When the O atom (of those within 4 Å) whose 1s level changes most at an O vacancy (charge +2) in amorphous indium gallium oxide with an atomic In:Ga ratio of 2:1 is calculated with HSE06 ΔSCF on r²SCAN geometries (remark: not checked against measurements; a learned potential made the glass; without the cell's charged background, about 0.2 eV higher per unit of positive charge; some sites aren't minima in HSE06; some sites include a lasting rearrangement of the glass), the site-averaged O 1s CLS (7 sites, site BE minus mean O BE in the defect-free film) is 0.62 eV, the O 1s chemical shift with respect to the average O 1s binding energy in the defect-free film, lowest of 7 sites is 0.11 eV and the O 1s core-level binding energy shift relative to the O average in the defect-free film (maximum over 7 sites) is 1.31 eV.